First-principles data

We ran r2SCAN+D3(BJ) on C18H12N2Se2 (space group P-1) (remark: doubtful: it relaxed to a cell whose proportions differ from the given one's by over 8%) and found that its Voigt–Reuss–Hill shear modulus is 5.80 GPa, its Young's modulus E in the Hill approximation is 15.17 GPa and its Poisson's ratio (Voigt–Reuss–Hill average) is 0.308.
When delta-AlK3F6 (-2% biaxial strain in the (001) plane) is calculated with r²SCAN, the volume per atom is 15.1 Å³ per atom.
When PdCo2Si2 (space group #127) (+2.4% biaxial strain in the (100) plane) is calculated with MACE-MPA-0 (machine-learned potential), the ΔE vs. the undeformed cell is 10.52 meV per atom and the average in-plane stress (σxx + σyy)/2 (tensile > 0) is 5.843 GPa.
When Al4ZrTa (space group #216) is calculated with LDA, the volume per atom is 16.0 Å³ per atom.
We ran HSE on Hg3Sc2Sb4 (space group #215) (+2.4% uniaxial strain along [110]) and found that its calculated VBM–CBM gap is 0.89 eV.
When ZnPbSrSb2 (space group #36) is calculated with optPBE-vdW, the density of states within about 0.2 eV of the Fermi energy is 0.065 states/eV per atom.
We ran mBEEF on baddeleyite-type TiO2 (+1% uniaxial strain along [010]) and found that its calculated VBM–CBM gap is 2.75 eV. Experiment gives unstrained TiO2 (phase not stated) a band gap of 3.0 eV (bulk).
When HfIn2Br2I4 (space group #12) is calculated with r2SCAN0, the calculated lowest direct bandgap is 3.840 eV.
When CdAg8 (space group #139) is calculated with BEEF-vdW, the calculated VBM–CBM gap is 0.00 eV.
When In2PdAgZr2Mg2 (space group #115) is calculated with r²SCAN, the density of states within about 0.2 eV of the Fermi energy is 0.379 states/eV per atom.
We ran SevenNet-l3i5 (machine-learned potential) on Co7Ru (space group #187) and found that its lowest Γ-point phonon frequency excluding acoustic modes (imaginary reported as negative) is 76.86 cm⁻¹.
We ran mBEEF on Ti2RuO6 (space group #149) (+1.5% biaxial strain in the (0001) plane, other dimensions held) and found that its density of states within about 0.2 eV of the Fermi energy is 0.314 states/eV per atom, its spin polarization P close to the Fermi level is -99.65 % and its highest spin magnetic moment among all atomic sites is 1.379 μ_B.
When NiCr5Nb6 (space group #71) (-3.6% uniaxial strain along [001]) is calculated with rMS-RPBEl, the density of states within about 0.4 eV of the Fermi energy is 0.917 states/eV per atom.
When NiPtTi2Ge2 (space group #160) is calculated with GGA-PBEsol, the mh* (harmonic average over directions) is 1.033 m0, the Voigt–Reuss–Hill shear modulus is 73.24 GPa, the Young's modulus E in the Hill approximation is 191.0 GPa, the elastic constant C11 is 263.6 GPa and the elastic constant C12 is 115.1 GPa.
When Pd3Sb2 (space group #72) is calculated with MACE-MPA-0 (machine-learned potential) (remark: without LO-TO splitting), the top zone-centre optical mode is 249 cm⁻¹.
We ran WC on Si2CN4 (space group #41) (-1% uniaxial strain along [010]) and found that its mh* (harmonic average over directions) is 1.742 m0.